DFT results

- NiFe₂Se₄ [C2/m], (001) in-plane biaxial strain of -2.25%, no out-of-plane cell relaxation: PBEsol calculated band gap Eg 0.00 eV